Calculated properties

P hopping along Si³⁺-O-Ge(for Si⁴⁺) at a Si(001)/SiO2 interface, model A (across 28: Si-O-Si 167°) by PET-MAD (a learned potential) → formation energy referenced to the atom in crystalline Si 4.60 eV, energy barrier for the hop 0.234 eV
Si migration along O-Si⁴⁺-O in amorphous SiO2 containing an oxygen vacancy (around site 13, Si-O-Si angles 120° and 151°) by r²SCAN (CP2K, on a learned potential's structure) → formation energy referenced to the atom in crystalline Si 4.52 eV, reaction energy of the hop 0.107 eV, energy barrier for the hop 1.31 eV
P diffusion hop via Si⁰–Si³⁺–O at the SiO2/Si(110) interface (model E, entry 50, d(Si–Si) = 2.38 Å, ∠Si–O–Si = 145°) by PET-MAD (a learned potential) → formation energy referenced to the atom in crystalline Si 2.54 eV, reaction energy of the hop 1.40 eV
atom of thallium moving along the Si(III)-O-Si(IV) bridge (no. 33, bridging angle 149°) at the model A interface of silicon (111) and SiO2 under an applied strain of -3.8% by PET-MAD (a learned potential) → formation energy referenced to the atom in crystalline Si -2.35 eV, reaction energy of the hop 8.20 eV
Be hopping along Si⁰-Si¹⁺-O at a Si(111)/SiO2 interface, model E (entry 21: Si-Si 2.38 Å, Si-O-Si 127°) at -1.5% strain by PET-MAD (a learned potential) → formation energy referenced to the atom in crystalline Si 0.606 eV, energy barrier for the hop 0.0337 eV
Mg diffusion via the O–Si⁴⁺–O path at the SiO2/Si(001) interface (model A, around site 15, ∠Si–O–Si = 140° and 139°) by PET-MAD (a learned potential) → formation energy referenced to the atom in crystalline Si 0.276 eV, energy barrier for the hop 1.03 eV
C hopping along Si¹⁺-O-Ge(for Si⁴⁺) at a Si(110)/SiO2 interface, model A (across 28: Si-O-Si 150°) at -0.1% strain by PET-MAD (a learned potential) → formation energy referenced to the atom in crystalline Si 2.98 eV, reaction energy of the hop -0.437 eV
Pb migration along the Si⁰-Si³⁺-O path at a rough Si(001)/SiO2 interface (entry 25, Si-Si bond length 2.37 Å, Si-O-Si angle 141°) by PET-MAD (a learned potential) → formation energy referenced to the atom in crystalline Si 2.58 eV, reaction energy of the hop 0.936 eV
interfacial B diffusing along the Se-Si(IV)-O pathway at SiO2/Si(111) with Se in place of one O (model D, around site no. 27, θ(Si-O-Si) = 148° and 131°) by PET-MAD (a learned potential) → formation energy referenced to the atom in crystalline Si 2.17 eV, reaction energy of the hop -0.183 eV
boron diffusing via Si⁰–Si³⁺–O at the SiO2/Si(110) interface (model A, entry 1, Si–Si bond length 2.33 Å, Si–O–Si bond angle 125°) by PET-MAD (a learned potential) → formation energy referenced to the atom in crystalline Si 2.45 eV, energy barrier for the hop 1.63 eV
N hopping along Ge(for Si⁰)-Si¹⁺-S(for O) at a Si(111)/SiO2 interface, model A (entry 19: Si-Si 2.30 Å, Si-O-Si 135°) at +3.0% strain by PET-MAD (a learned potential) → formation energy referenced to the atom in crystalline Si -1.46 eV, energy barrier for the hop 2.24 eV
Pb jump from Si²⁺ to Si⁴⁺ via S on the O site at a rough SiO2/Si(001) interface (across bridge 26, ∠Si–O–Si = 159°) by PET-MAD (a learned potential) → formation energy referenced to the atom in crystalline Si 0.547 eV, reaction energy of the hop 0.217 eV